SiC (P63mc), F on C's site at the C core of the basal 30° Shockley partial, 4H polytype, Burgers vector 1/3⟨1-100⟩, line along ⟨11-20⟩, glide plane (0001), core structure: glide set, with its core atoms paired along the line, one defect per 12.3 Å of line by DFT-r2SCAN (remark: not checked against measurements) -> transition level above the bulk valence band (+2/+1, at the core) 0.63 eV, transition level above the bulk valence band (+1/-1, at the core) 1.46 eV, transition level above the bulk valence band (+3/+1, in the bulk) 0.74 eV, transition level above the bulk valence band (+1/0, in the bulk) 2.42 eV, transition level above the bulk valence band (0/-1, in the bulk) 2.60 eV
gallium monoarsenide (F4̄3m, cubic), P_Ga at the As core of the 90° Shockley partial dislocation, Burgers vector 1/6⟨112⟩, line along ⟨110⟩, glide plane (111), core structure: glide set, with the double-period reconstruction, one defect per 16.0 Å of line by HSE06 on r2SCAN geometries (remark: not checked against measurements; includes the potential of a charged line, which depends on the cell) -> transition level above the bulk valence band (0/-1, at the core) 0.67 eV, transition level above the bulk valence band (-1/-2, at the core) 0.71 eV